When YGaH₆ (R-3m, #166) is calculated with HSE06 (remark: without LO-TO splitting), the highest-frequency Γ mode without LO–TO splitting is 1642 1/cm.
We ran PBEsol on LaPdMnGe₂ (I-4m2, #119) (+2% biaxial strain in the (110) plane) (remark: without LO-TO splitting) and found that its highest-frequency Γ mode without LO–TO splitting is 227 1/cm.
We ran EAM (force field) on Al₂WMo (Fm-3m, #225) (remark: without LO-TO splitting) and found that its highest-frequency Γ mode without LO–TO splitting is 252 1/cm.
We ran r2SCAN on TiGeO4 (I-4m2) (-3.6% biaxial strain in the (110) plane) (remark: without LO-TO splitting) and found that its highest-frequency Γ mode without LO–TO splitting is 788 1/cm.
When Mg₂ZnO₃ (Pmmm, #47) is calculated with PBEsol (remark: without LO-TO splitting), the highest-frequency Γ mode without LO–TO splitting is 605 1/cm.
We ran PET-OMAD-S (machine-learned potential) on inverse perovskite Sr₃PbO (+2% biaxial strain in the (110) plane, other dimensions held) (remark: without LO-TO splitting) and found that its highest-frequency Γ mode without LO–TO splitting is 231 1/cm.
We ran PBEsol on CaZrN₂ (R-3m, #166) (at 4.5 GPa) (remark: without LO-TO splitting) and found that its highest-frequency Γ mode without LO–TO splitting is 619 1/cm.
We ran PET-MAD-S 1.6 (machine-learned potential) on HfZrNbN3 (P-6m2) (remark: without LO-TO splitting) and found that its highest-frequency Γ mode without LO–TO splitting is 664 1/cm.
We ran PET-OMat-S (machine-learned potential) on Fe₉Ge (C2/m, #12) (at 20 GPa) (remark: without LO-TO splitting) and found that its highest-frequency Γ mode without LO–TO splitting is 380 1/cm.
We ran r2SCAN on BeCd₂Zn₂Te₅ (R3m, #160) (on the lattice of BeHg2Zn2Te5) (remark: without LO-TO splitting) and found that its highest-frequency Γ mode without LO–TO splitting is 466 1/cm.
When MgCdHg₂Se₄ (I-42m, #121) (-1.6% uniaxial strain along [100]) is calculated with PBE0 (remark: without LO-TO splitting), the highest-frequency Γ mode without LO–TO splitting is 273 1/cm.
When L12 TaCo3 (Pm-3m) (+0.75% biaxial strain in the (001) plane) is calculated with r2SCAN (remark: without LO-TO splitting), the highest-frequency Γ mode without LO–TO splitting is 274 1/cm.
We ran PBEsol on SrSc₂HfO₆ (R3, #146) (remark: without LO-TO splitting) and found that its highest-frequency Γ mode without LO–TO splitting is 673 1/cm.
We ran r2SCAN on NbNi₄ (I4/m, #87) (on the lattice of NbPt4) (remark: without LO-TO splitting) and found that its highest-frequency Γ mode without LO–TO splitting is 118 1/cm.
We ran PBEsol on CaRuNiGa₂ (I-4m2, #119) (remark: without LO-TO splitting) and found that its highest-frequency Γ mode without LO–TO splitting is 291 1/cm.
When Rb2ScInBr6 (R3) (on the lattice of K2ScInBr6) is calculated with r2SCAN (remark: without LO-TO splitting), the highest-frequency Γ mode without LO–TO splitting is 226 1/cm.